Within rev-vdW-DF2, the reaction MoO(N(CH3)2)* → MoO* + N(CH3)2* on Mo(321) (remark: this method puts whole depositions too far uphill) is found to have a ΔE_r (each adsorbed species calculated separately) of -0.47 eV. Within rev-vdW-DF2//r²SCAN+rVV10, the reaction Hf(NEtMe)4 → Hf(NEtMe)3* + NEtMe* (Hf(NEtMe)4 = tetrakis(ethylmethylamido)hafnium) at a full inhibitor layer of pyridine (bound by pyridine → pyridine*; 2.5 per nm²) on clean Ru(0001) (simulation cell cross-section 1.57 nm²) (remark: not checked against measurements; the inhibitors move aside, over an unknown barrier) is found to have an E(adsorbed products) − E(separated reactants) of -0.56 eV. Within optB88-vdW//rev-vdW-DF2, SiFCH3* ⟶ SiCH3* + F* at the Si-terminated (011) facet of PtSi (lattice constants b < a < c) (remark: not checked against measurements) is found to have a ΔE_r (each adsorbed species calculated separately) of -0.44 eV. CH2* dissociation to CH* + H* at the (211) surface of iridium was studied in r²SCAN+rVV10//rev-vdW-DF2 (remark: not checked against measurements), where its ΔE_r (each adsorbed species calculated separately) equals -0.51 eV. the reaction AlH2(Me-amd)* → AlH(Me-amd)* + H* on Al/Co-terminated CoAl(110) (Me-amd: N,N'-dimethylacetamidinate) was studied in r²SCAN+rVV10//rev-vdW-DF2 (remark: this method puts whole depositions too far uphill; the slab's lower magnetic state isn't used), where its ΔE_r (each adsorbed species calculated separately) equals -0.08 eV. Within r²SCAN+rVV10//rev-vdW-DF2, the surface reaction CH2NC(CH3)NCH* → CH2NC(CH3)NC* + H* on the Ni-terminated δ-Ni2Si(100) surface (axes b < a < c) (remark: not checked against measurements) is found to have a ΔE_r (each adsorbed species calculated separately) of 0.25 eV. Within RPBE//rev-vdW-DF2, the surface reaction CH3OH_ads → CH2OH_ads + H_ads on NiAl(110), Al/Ni termination (remark: not checked against measurements) is found to have a ΔE_r (each adsorbed species calculated separately) of 0.79 eV. Within RPBE//rev-vdW-DF2, the reaction SiCl* + H* → HCl* + Si* on Mo/Si-terminated tetragonal MoSi2(110) (remark: not checked against measurements) is found to have a ΔE_r (each adsorbed species calculated separately) of 0.91 eV. Within ωB97M-V//r²SCAN+rVV10, the reaction O-H* + MoCp2H2 → O-MoH(C5H5)2* + H2 (MoCp2H2 = bis(cyclopentadienyl)dihydridomolybdenum) on amorphous SiO2 with 4.1 OH per nm² (1.45 nm² cell) (remark: not checked against measurements; one patch of a glass that a learned potential made; the reference surface relaxed to a lower form; the slab has a lower form; the surface rearranged as it relaxed) is found to have an E(adsorbed products) − E(separated reactants) of -1.00 eV, a reaction energy including product desorption, relative to the separated reactants of -0.92 eV and a reaction energy for desorption of the gaseous product of 0.08 eV. Within rev-vdW-DF2//r²SCAN+rVV10, the etch step Br2(g) → Br (on 1 N) + Br (on 1 Si), with the surface's N-Si parted (Br2 breaking its Br-Br bond) on bare β-Si3N4(10-10) (1.32 nm² cell) (remark: not checked against measurements) is found to have a product energy minus the sum of the isolated reactant energies of -3.23 eV. Within r²SCAN+rVV10//rev-vdW-DF2, the reaction cyclo[CH2CH2CHCHCH]* → CpH* + H* on Si-terminated MnP-type RhSi(011) (axes b < a < c) (remark: not checked against measurements) is found to have a ΔE_r (each adsorbed species calculated separately) of -0.06 eV. Within r²SCAN+rVV10//rev-vdW-DF2, the ligand-loss step Al(N(CH3)2)I_ads → AlI_ads + N(CH3)2_ads on the Al/Sc-terminated Al3Sc(111) slab (remark: this method puts whole depositions too far uphill) is found to have a ΔE_r (each adsorbed species calculated separately) of 0.30 eV.